Relaxed structures from a DFT study of an O vacancy near the interface of SiO2 on Si3N4 (model 2)

They can include metastable forms and reference structures, such as a clean host or a free molecule. Learned potentials proposed many of the starting structures, and made any amorphous part.

A periodic cell (H17N81O71Si94, charge +2), relaxed in r2SCAN:
263
Lattice="11.3 0 0 0 11.3 0 -0.2279 0.9257 25.4412" pbc="T T T"
Si 1.532 0.632 0.14
O 9.876 2.105 0.12
O 3.122 3.37 0.126
O 10.484 9.232 0.14
H 6.346 5.001 0.354
H 2.423 9.135 0.657
N 7.259 5.154 0.768
O 10.689 6.529 0.813
Si 8.717 1.258 0.905
N 2.111 5.811 0.851
H 7.652 8.99 0.886
O 2.922 0.913 0.985
H 2.636 6.634 1.128
N 7.015 8.279 1.206
N 0.347 0.136 1.253
Si 0.236 9.682 1.296
N 7.358 2.328 1.381
Si 3.113 2.458 1.469
N 1.842 9.073 1.486
N 9.608 4.207 1.574
Si 7.342 6.614 1.644
Si 7.905 3.934 1.806
H 5.678 0.416 1.956
N 1.595 3.001 2.222
Si 1.756 4.817 2.198
Si 10.209 5.731 2.16
Si 6.025 1.773 2.419
N 9.228 0.821 2.525
N 4.508 2.727 2.496
N 5.902 6.664 2.535
Si 5.91 8.348 2.515
N 8.76 6.509 2.749
Si 10.82 0.176 2.77
N 4.346 8.907 2.901
N 10.827 9.749 2.852
N 0.389 5.552 3.037
Si 2.702 9.302 2.972
H 5.353 6.01 3.055
H 2.671 0.36 3.222
H 10.104 9.134 3.194
N 7.514 4.262 3.516
N 2.786 4.893 3.578
N 2.826 10.852 3.797
Si 1.123 2.454 3.877
Si 3.821 3.53 3.933
Si 8.473 1.241 4.011
N 6.807 1.746 4.005
N 0.288 0.951 4.114
N 6.501 8.928 4.099
Si 8.192 5.686 4.166
N 1.994 8.261 4.159
H 1.004 8.49 4.232
Si 1.233 5.076 4.47
N 2.685 2.414 4.595
Si 4.837 8.796 4.564
Si 6.734 3.345 4.749
N 0.371 3.638 4.911
N 9.199 2.467 5.074
N 5.068 3.77 5.098
N 9.596 5.488 5.221
N 4.293 7.211 5.186
N 8.857 11.281 5.219
N 7.06 6.425 5.264
Si 7.336 8.141 5.341
Si 3.368 11.152 5.413
Si 2.632 7.397 5.461
N 9.019 8.263 5.548
Si 10.105 3.865 5.617
Si 0.444 0.301 5.765
N 1.767 5.916 5.798
N 4.283 9.797 5.809
N 11.225 9.933 5.913
Si 9.482 9.863 5.967
N 4.318 1.112 6.194
Si 2.877 2.028 6.227
Si 5.565 6.713 6.164
N 2.002 0.508 6.344
Si 9.225 1.288 6.299
N 7.363 3.812 6.322
Si 9.596 6.814 6.386
N 6.276 8.243 6.737
N 10.786 1.176 6.944
Si 4.896 3.869 6.854
N 2.129 8.028 7.043
Si 0.603 8.847 7.077
N 3.207 3.448 7.197
N 11.047 7.279 7.189
Si 5.315 9.584 7.187
N 5.488 5.479 7.346
Si 1.286 6.483 7.299
N 10.196 3.866 7.441
Si 7.256 5.21 7.381
N 8.849 10.034 7.569
N 6.138 11.031 7.589
Si 5.052 1.068 7.709
N 8.221 1.447 7.665
N 8.626 6.229 7.687
Si 7.334 2.876 7.795
N 5.654 2.649 7.892
Si 10.796 2.404 8.14
Si 7.729 11.167 8.146
H 8.926 9.208 8.151
H 3.622 8.739 8.522
H 0.132 10.643 8.452
Si 2.335 3.789 8.601
Si 9.338 4.925 8.625
N 1.846 5.487 8.649
N 4.409 9.374 8.603
N 0.408 9.671 8.553
N 1.062 2.694 8.718
N 7.783 4.18 8.803
N 4.173 0.775 9.237
H 7.724 11.028 9.57
N 10.258 1.955 9.86
Si 4.384 10.478 9.87
Si 2.229 6.363 10.042
H 4.533 7.144 9.973
Si 0.05 9.019 10.031
N 10.246 5.361 10.076
N 3.559 7.381 10.072
N 3.142 3.42 10.174
Si 0.597 2.212 10.304
Si 3.456 1.739 10.412
N 1.083 7.646 10.493
H 7.248 8.116 10.492
N 9.911 8.16 10.53
N 1.855 1.182 10.814
Si 10.779 6.776 10.938
N 2.961 10.038 10.932
N 5.663 10.566 11.074
N 7.72 1.495 11.245
Si 2.85 8.387 11.23
N 0.19 10.251 11.152
Si 8.401 8.562 11.275
Si 9.352 2.004 11.385
H 7.071 2.26 11.39
N 0.566 3.504 11.421
N 8.574 10.263 11.395
Si 2.171 3.958 11.525
Si 10.493 4.514 11.603
N 2.264 5.6 11.583
Si 1.656 11.002 11.571
Si 7.207 11.231 11.671
N 4.281 1.413 12.017
Si 10.082 10.659 12.018
O 7.074 5.919 12.061
N 9.238 3.543 12.185
N 10.323 1.01 12.447
N 10.798 6.022 12.47
Si 5.027 11.157 12.546
O 4.493 5.22 12.755
N 3.159 7.813 12.786
O 2.639 3.388 13.011
Si 3.131 6.122 12.967
N 8.32 8.148 12.962
Si 6.019 5.234 13.133
Si 3.503 2.13 13.273
N 6.541 11.239 13.317
N 1.523 11.298 13.318
Si 7.736 6.638 13.423
O 6.737 3.81 13.511
H 3.446 8.437 13.525
O 3.963 10.393 13.479
N 10.311 10.134 13.638
Si 8.411 3.862 13.682
Si 11.167 11.616 13.844
N 8.821 5.483 14.139
Si 10.355 6.242 14.177
Si 9.201 9.016 14.223
O 6.332 6.399 14.272
O 2.612 5.714 14.414
Si 2.835 11.142 14.384
O 3.469 1.384 14.653
O 8.824 2.749 14.785
O 10.062 7.743 14.776
Si 6.865 10.921 14.995
O 8.101 9.829 15.13
O 0.145 5.612 15.175
O 0.03 0.875 15.316
Si 1.67 5.47 15.708
O 5.547 10.257 15.683
O 7.12 1.032 15.778
O 2.831 10.433 15.799
Si 8.254 2.128 16.197
O 1.801 3.946 16.227
Si 4.237 10.045 16.607
O 2.144 6.555 16.794
Si 10.915 0.786 16.905
O 4.017 8.495 16.936
O 9.354 1.199 16.954
O 7.786 3.418 17.077
O 2.958 1.889 17.346
O 8.988 5.88 17.416
Si 1.729 2.922 17.488
O 0.029 10.612 17.464
O 0.39 2.022 17.567
O 10.672 7.984 17.554
Si 2.942 7.59 17.761
O 4.329 10.996 17.891
Si 7.878 4.798 17.975
O 6.389 5.469 18.093
Si 10.086 6.672 18.337
Si 0.222 9.182 18.273
O 1.788 8.626 18.355
Si 3.735 1.065 18.503
O 3.948 6.727 18.72
O 1.791 3.764 18.849
O 0.07 5.756 18.755
O 4.92 2.02 19.033
Si 5.264 5.877 19.222
O 8.488 4.468 19.429
O 2.708 0.728 19.717
Si 0.825 4.702 19.75
O 9.388 7.218 19.7
O 10.821 9.409 19.732
O 4.668 4.511 19.853
O 8.764 2.031 20.136
Si 4.936 3.005 20.33
O 10.921 3.786 20.373
O 6.048 6.668 20.407
Si 9.314 3.557 20.473
Si 9.849 8.449 20.652
O 1.876 5.406 20.758
O 6.391 11.705 20.812
Si 7.457 1.619 21.017
O 6.42 2.894 20.987
Si 2.926 1.086 21.294
O 3.73 2.52 21.327
O 8.511 9.124 21.274
O 10.776 7.902 21.86
O 3.946 11.281 21.919
O 8.878 3.94 21.971
Si 5.918 6.455 22.021
O 1.501 1.086 22.065
Si 2.662 6.015 22.066
O 4.285 6.225 22.206
O 2.107 7.53 22.151
Si 5.539 11.265 22.165
O 6.091 9.802 22.437
O 8.134 1.257 22.453
O 1.089 9.903 22.543
O 6.615 5.139 22.621
Si 7.514 9.057 22.574
Si 0.815 8.327 22.662
O 6.884 7.565 22.755
Si 0.774 11.369 23.124
Si 7.908 4.378 23.193
O 2.141 5.033 23.242
O 10.468 11.518 23.395
O 5.848 0.892 23.486
Si 7.313 1.524 23.828
O 8.383 9.775 23.775
O 7.237 3.12 23.982
O 8.885 5.144 24.232
O 0.603 7.975 24.211
Si 9.345 10.923 24.458
O 1.054 2.809 24.563
Si 1.572 4.358 24.582
O 1.503 11.582 24.574
N 0.162 5.241 25.08
N 8.238 12.164 25.148
Si 9.876 4.637 25.434
Si 0.441 6.927 25.395

A periodic cell (H17N81O71Si94, charge +2), relaxed in r2SCAN:
263
Lattice="11.3 0 0 0 11.3 0 -0.2279 0.9257 25.4412" pbc="T T T"
Si 1.508 0.65 0.126
O 9.87 2.137 0.115
O 3.099 3.393 0.122
O 10.464 9.252 0.11
H 6.401 5.035 0.211
H 2.408 9.154 0.663
N 7.227 5.193 0.774
O 10.675 6.554 0.819
H 7.529 9.016 0.777
Si 8.706 1.275 0.876
N 2.085 5.831 0.865
O 2.896 0.924 0.98
H 2.61 6.651 1.149
N 0.324 0.146 1.239
N 6.97 8.307 1.224
N 7.336 2.344 1.347
Si 0.209 9.693 1.272
Si 3.087 2.47 1.452
N 9.574 4.238 1.548
N 1.814 9.079 1.482
Si 7.325 6.649 1.647
Si 7.877 3.942 1.784
H 5.66 0.422 1.902
N 1.57 3.006 2.22
Si 1.723 4.82 2.196
Si 10.186 5.75 2.155
Si 6.004 1.775 2.38
N 9.203 0.83 2.502
N 4.482 2.72 2.479
Si 5.871 8.392 2.538
N 5.879 6.695 2.553
N 8.729 6.518 2.746
Si 10.794 0.177 2.753
N 10.801 9.753 2.829
N 4.294 8.92 2.93
N 0.354 5.544 3.044
Si 2.638 9.291 2.986
H 5.358 6.039 3.103
H 2.821 0.36 3.206
H 10.087 9.133 3.182
N 7.485 4.258 3.485
N 2.754 4.881 3.575
N 2.81 10.852 3.811
Si 1.101 2.44 3.875
Si 3.791 3.513 3.921
Si 8.442 1.209 3.995
N 6.781 1.73 3.967
N 0.262 0.934 4.109
N 6.45 8.938 4.109
Si 8.167 5.675 4.164
N 1.936 8.282 4.186
H 0.955 8.538 4.294
Si 1.21 5.075 4.487
N 2.658 2.4 4.59
Si 4.789 8.793 4.616
Si 6.7 3.322 4.709
N 0.343 3.627 4.901
N 9.16 2.45 5.07
N 5.047 3.762 5.065
N 9.555 5.453 5.214
N 7.01 6.42 5.212
N 4.234 7.203 5.182
N 8.831 11.261 5.194
Si 7.306 8.127 5.34
Si 2.57 7.421 5.507
N 8.988 8.232 5.527
Si 3.334 11.135 5.467
Si 10.083 3.842 5.631
Si 0.402 0.264 5.78
N 1.739 5.916 5.81
N 4.229 9.774 5.872
N 11.191 9.902 5.939
Si 9.449 9.835 5.96
Si 5.529 6.694 6.137
N 4.262 1.11 6.211
Si 2.822 2.034 6.242
N 1.96 0.497 6.341
Si 9.188 1.251 6.312
N 7.352 3.767 6.274
Si 9.559 6.784 6.392
N 6.231 8.217 6.708
Si 4.837 3.859 6.819
N 10.756 1.168 6.918
N 2.057 8.034 7.069
N 3.172 3.48 7.155
N 11.002 7.219 7.175
Si 0.512 8.814 7.162
Si 5.311 9.563 7.242
N 5.465 5.445 7.295
Si 1.252 6.461 7.336
N 10.165 3.808 7.433
Si 7.208 5.172 7.382
N 8.789 10.021 7.532
N 6.128 11.048 7.489
Si 5.024 1.052 7.724
N 8.189 1.421 7.67
N 8.575 6.172 7.664
N 5.619 2.645 7.822
Si 7.295 2.832 7.771
Si 10.832 2.367 8.149
H 9.11 9.353 8.223
Si 7.684 11.136 8.151
N 1.126 2.648 8.636
Si 2.355 3.805 8.616
Si 9.279 4.836 8.594
N 0.104 9.522 8.636
H 11.178 10.508 8.612
N 1.813 5.487 8.671
N 7.704 4.135 8.762
N 4.623 9.348 8.755
H 4.149 8.457 8.961
N 4.265 0.789 9.277
H 7.682 10.942 9.569
N 10.368 1.895 9.836
N 10.093 5.233 10.04
Si 4.501 10.513 9.979
N 3.214 3.442 10.13
Si 2.2 6.406 10.07
N 3.699 7.262 10.091
Si 0.017 8.826 10.192
Si 0.728 2.156 10.251
H 4.585 6.828 10.317
N 1.367 7.841 10.415
Si 3.585 1.785 10.51
N 9.757 8.101 10.63
H 7.071 8.405 10.601
N 1.964 1.147 10.787
N 3.081 10.072 10.945
Si 9.621 6.493 11.094
Si 2.894 8.406 11.139
N 7.845 1.556 11.205
N 0.245 10.173 11.197
N 5.763 10.71 11.16
N 0.711 3.506 11.279
Si 9.496 1.979 11.383
H 7.235 2.345 11.391
Si 8.261 8.649 11.414
Si 2.296 3.976 11.533
Si 10.694 4.488 11.544
N 8.612 10.32 11.466
N 2.228 5.63 11.599
O 8.044 6.273 11.623
Si 1.731 10.978 11.587
Si 7.296 11.342 11.748
N 4.468 1.651 12.045
Si 10.153 10.627 12.05
N 9.491 3.493 12.198
N 10.431 0.979 12.439
O 4.623 5.36 12.385
N 10.709 6.017 12.376
Si 5.117 11.409 12.592
N 3.233 7.874 12.722
Si 3.263 6.189 12.86
O 2.714 3.391 12.965
O 7.006 3.765 13.105
N 8.146 8.221 13.126
Si 7.759 6.536 13.277
N 1.583 11.312 13.325
Si 4.091 2.68 13.431
Si 5.644 4.607 13.429
H 3.547 8.517 13.434
N 6.649 11.426 13.384
O 4.06 10.582 13.466
Si 8.581 3.849 13.601
N 10.317 10.142 13.69
O 6.331 6.066 13.916
Si -0.042 11.598 13.854
N 8.858 5.476 14.128
Si 10.395 6.267 14.1
Si 9.167 9.041 14.294
Si 2.96 11.427 14.326
O 2.906 5.734 14.371
O 3.658 1.603 14.576
O 10.079 7.746 14.746
O 8.87 2.782 14.786
O 0.325 5.688 14.958
Si 6.93 11.029 15.049
O 8.17 9.947 15.24
O 0.049 0.921 15.307
Si 1.822 5.551 15.573
O 5.608 10.351 15.702
O 2.91 10.701 15.756
O 7.155 1.127 15.872
Si 8.313 2.209 16.216
O 1.891 4.052 16.171
Si 4.251 10.194 16.561
O 2.184 6.662 16.685
Si 10.972 0.877 16.893
O 3.996 8.636 16.864
O 9.421 1.315 16.999
O 7.829 3.519 17.065
O 3.041 2.013 17.323
Si 1.8 3.031 17.425
O 9.02 5.967 17.399
O 0.472 2.12 17.515
O 10.676 8.092 17.538
O 0.074 10.713 17.495
Si 2.961 7.689 17.675
O 4.359 11.075 17.905
Si 7.906 4.892 17.955
O 6.415 5.564 18.064
Si 10.113 6.769 18.309
O 1.802 8.683 18.331
Si 0.252 9.27 18.261
Si 3.768 1.154 18.479
O 3.972 6.811 18.635
O 0.102 5.865 18.736
O 1.828 3.876 18.794
O 4.955 2.09 19.046
Si 5.27 5.965 19.173
O 8.489 4.567 19.425
O 2.711 0.843 19.684
Si 0.849 4.783 19.699
O 9.406 7.29 19.681
O 10.862 9.468 19.739
O 4.694 4.595 19.829
O 8.778 2.118 20.105
Si 4.951 3.091 20.321
O 10.94 3.865 20.322
Si 9.335 3.641 20.436
O 6.029 6.755 20.382
Si 9.871 8.512 20.633
O 1.888 5.459 20.747
O 6.426 11.767 20.773
Si 7.476 1.692 20.981
O 6.431 2.962 20.996
Si 2.937 1.172 21.259
O 3.738 2.61 21.321
O 8.527 9.182 21.255
O 10.773 7.954 21.862
O 3.962 11.358 21.867
O 8.916 4.009 21.952
Si 5.914 6.512 21.988
O 1.519 1.134 22.057
Si 2.666 6.051 22.055
Si 5.553 11.326 22.107
O 4.289 6.261 22.206
O 2.111 7.563 22.176
O 8.159 1.319 22.418
O 6.089 9.856 22.383
Si 7.509 9.108 22.53
O 1.106 9.937 22.54
O 6.627 5.2 22.588
O 6.876 7.62 22.738
Si 0.815 8.364 22.66
Si 7.914 4.426 23.149
Si 0.785 11.408 23.097
O 2.138 5.063 23.234
O 5.864 0.936 23.444
O 10.475 11.55 23.372
Si 7.323 1.574 23.782
O 8.361 9.819 23.755
O 7.248 3.17 23.95
O 8.862 5.19 24.227
O 0.592 8.014 24.216
Si 9.342 10.957 24.421
O 1.034 2.837 24.56
Si 1.559 4.384 24.562
O 1.494 11.607 24.563
N 0.149 5.27 25.072
N 8.234 12.2 25.113
Si 9.861 4.666 25.407
Si 0.427 6.957 25.388

A periodic cell (H17N81O71Si94, charge +1, net moment 1 μB), relaxed in r2SCAN:
263
Lattice="11.3 0 0 0 11.3 0 -0.2279 0.9257 25.4412" pbc="T T T"
Si 1.535 0.645 0.135
O 9.877 2.119 0.109
O 3.126 3.379 0.123
O 10.492 9.244 0.126
H 6.344 5.009 0.361
H 2.432 9.152 0.657
N 7.263 5.162 0.762
N 2.114 5.82 0.85
O 10.693 6.539 0.811
Si 8.722 1.272 0.902
H 7.659 8.996 0.891
O 2.926 0.924 0.976
H 2.634 6.644 1.134
N 0.348 0.147 1.244
N 7.015 8.286 1.2
Si 0.241 9.694 1.29
N 7.36 2.339 1.373
Si 3.116 2.467 1.469
N 1.848 9.089 1.483
N 9.611 4.217 1.567
Si 7.343 6.622 1.643
Si 7.908 3.944 1.804
H 5.684 0.427 1.948
N 1.597 3.007 2.218
Si 1.759 4.823 2.199
Si 10.212 5.74 2.159
Si 6.028 1.782 2.418
N 9.232 0.833 2.517
N 4.511 2.734 2.493
N 5.893 6.671 2.517
Si 5.91 8.357 2.513
N 8.761 6.516 2.744
Si 10.824 0.188 2.766
N 10.828 9.762 2.84
N 4.348 8.916 2.9
N 0.392 5.561 3.033
Si 2.706 9.313 2.976
H 5.368 6.025 3.072
H 2.638 0.371 3.243
H 10.122 9.139 3.203
N 7.517 4.269 3.511
N 2.789 4.898 3.575
N 2.833 10.86 3.802
Si 1.128 2.462 3.879
Si 3.824 3.536 3.937
Si 8.478 1.248 4.01
N 6.811 1.754 3.998
N 0.294 0.957 4.106
N 6.505 8.937 4.09
Si 8.197 5.692 4.166
N 1.997 8.263 4.152
H 1.012 8.504 4.243
Si 1.236 5.082 4.472
N 2.688 2.422 4.598
Si 4.842 8.804 4.568
Si 6.739 3.353 4.75
N 0.37 3.645 4.903
N 9.202 2.471 5.066
N 5.074 3.778 5.095
N 9.601 5.493 5.212
N 7.059 6.438 5.242
N 4.298 7.215 5.179
N 8.864 11.286 5.207
Si 7.342 8.149 5.334
Si 3.373 11.162 5.423
Si 2.636 7.402 5.461
N 9.026 8.266 5.534
Si 10.105 3.869 5.619
Si 0.445 0.305 5.765
N 1.775 5.919 5.796
N 4.286 9.803 5.809
N 11.23 9.934 5.899
Si 9.487 9.867 5.959
N 4.316 1.12 6.205
Si 2.877 2.038 6.238
Si 5.573 6.718 6.158
N 2.002 0.515 6.339
Si 9.229 1.292 6.297
N 7.374 3.82 6.316
Si 9.601 6.819 6.382
N 6.279 8.252 6.723
N 10.789 1.184 6.934
Si 4.895 3.873 6.856
N 2.132 8.033 7.033
Si 0.606 8.848 7.071
N 3.21 3.462 7.194
N 11.054 7.278 7.177
Si 5.319 9.593 7.193
N 5.496 5.485 7.337
Si 1.298 6.482 7.306
N 10.197 3.866 7.432
Si 7.259 5.21 7.39
N 8.846 10.043 7.55
N 6.141 11.045 7.571
Si 5.042 1.075 7.735
N 8.222 1.452 7.655
N 8.628 6.231 7.677
Si 7.337 2.879 7.791
N 5.659 2.658 7.883
Si 10.808 2.409 8.143
Si 7.727 11.172 8.139
H 8.972 9.244 8.162
N 0.394 9.668 8.539
H 0.16 10.651 8.453
Si 2.353 3.785 8.622
Si 9.347 4.928 8.621
N 1.856 5.489 8.648
H 3.688 8.698 8.583
N 4.436 9.38 8.616
N 1.074 2.698 8.699
N 7.788 4.184 8.797
N 4.183 0.788 9.253
H 7.738 11.02 9.558
N 10.276 1.962 9.845
Si 4.391 10.491 9.887
Si 0.051 9.025 10.028
N 10.253 5.365 10.058
Si 2.225 6.352 10.059
H 4.528 7.102 10.051
N 3.557 7.376 10.078
N 3.153 3.426 10.173
Si 0.625 2.211 10.297
Si 3.499 1.752 10.485
N 1.075 7.644 10.474
H 7.246 8.117 10.487
N 9.904 8.165 10.512
N 1.871 1.177 10.79
Si 10.777 6.784 10.917
N 2.952 10.037 10.91
N 0.188 10.265 11.131
N 5.671 10.577 11.077
N 7.733 1.501 11.214
Si 2.847 8.397 11.229
Si 8.397 8.569 11.268
Si 9.365 2.008 11.372
H 7.079 2.259 11.373
N 0.58 3.508 11.4
N 8.571 10.267 11.377
Si 2.199 3.927 11.567
Si 10.52 4.515 11.586
N 2.252 5.588 11.589
Si 1.661 11.018 11.573
Si 7.207 11.241 11.666
N 4.338 1.476 12.024
Si 10.08 10.665 12
O 7.106 5.925 12.051
N 9.261 3.55 12.17
N 10.32 1.013 12.433
N 10.801 6.034 12.447
Si 5.024 11.244 12.53
O 4.531 5.294 12.673
N 3.127 7.824 12.787
Si 3.142 6.127 12.948
O 2.682 3.332 12.979
N 8.323 8.152 12.954
Si 6.04 5.231 13.114
N 1.504 11.258 13.302
N 6.558 11.275 13.307
Si 3.971 2.455 13.422
Si 7.754 6.638 13.417
O 3.972 10.435 13.438
O 6.787 3.823 13.487
H 3.398 8.461 13.522
N 10.299 10.139 13.618
Si 8.448 3.874 13.667
Si -0.116 11.607 13.822
N 8.85 5.492 14.136
Si 10.375 6.264 14.152
Si 9.198 9.028 14.209
O 6.354 6.385 14.267
Si 2.862 11.258 14.318
O 2.685 5.711 14.418
O 3.489 1.434 14.597
O 8.853 2.768 14.784
O 10.068 7.757 14.767
Si 6.872 10.939 14.971
O 0.187 5.647 15.134
O 8.102 9.837 15.124
O 0.006 0.877 15.297
Si 1.703 5.488 15.681
O 5.56 10.276 15.667
O 2.84 10.501 15.733
O 7.139 1.042 15.774
Si 8.267 2.141 16.182
O 1.802 3.976 16.231
Si 4.216 10.091 16.543
O 2.148 6.577 16.781
Si 10.919 0.801 16.882
O 3.998 8.539 16.895
O 9.363 1.227 16.968
O 7.793 3.432 17.069
O 2.978 1.926 17.342
O 8.997 5.896 17.41
O 0.408 2.029 17.548
Si 1.737 2.94 17.47
O 0.03 10.631 17.463
O 10.674 8.004 17.55
Si 2.949 7.623 17.727
O 4.324 11.01 17.862
Si 7.884 4.811 17.956
O 6.398 5.49 18.078
Si 10.092 6.69 18.327
O 1.791 8.643 18.35
Si 0.229 9.203 18.26
Si 3.745 1.076 18.478
O 3.963 6.761 18.692
O 1.788 3.771 18.845
O 0.074 5.776 18.754
O 4.933 2.023 19.029
Si 5.266 5.899 19.197
O 8.485 4.488 19.419
O 2.72 0.74 19.702
Si 0.828 4.715 19.737
O 9.393 7.233 19.695
O 10.831 9.423 19.728
O 4.671 4.529 19.829
O 8.766 2.051 20.13
Si 4.938 3.022 20.309
O 10.92 3.807 20.369
O 6.047 6.68 20.394
Si 9.314 3.579 20.46
Si 9.855 8.466 20.64
O 1.879 5.415 20.753
O 6.4 11.722 20.807
Si 7.459 1.641 21.007
O 6.418 2.913 20.981
Si 2.933 1.104 21.274
O 3.731 2.541 21.311
O 8.516 9.142 21.263
O 10.774 7.921 21.859
O 3.953 11.303 21.913
O 8.877 3.961 21.961
Si 5.919 6.469 22.006
O 1.508 1.097 22.052
Si 2.664 6.025 22.058
O 2.106 7.54 22.148
O 4.287 6.24 22.197
Si 5.545 11.285 22.157
O 8.139 1.279 22.444
O 6.096 9.821 22.432
O 1.097 9.914 22.542
O 6.617 5.158 22.616
Si 7.519 9.075 22.561
O 6.886 7.582 22.737
Si 0.816 8.338 22.659
Si 0.782 11.384 23.114
Si 7.91 4.396 23.185
O 2.149 5.045 23.24
O 10.474 11.533 23.383
O 5.855 0.909 23.48
Si 7.321 1.542 23.821
O 8.389 9.79 23.763
O 7.24 3.138 23.974
O 8.89 5.16 24.223
O 0.607 7.985 24.209
Si 9.352 10.938 24.448
O 1.057 2.822 24.556
Si 1.577 4.37 24.58
O 1.509 11.598 24.564
N 0.165 5.253 25.073
N 8.245 12.179 25.138
Si 9.878 4.65 25.428
Si 0.445 6.937 25.394
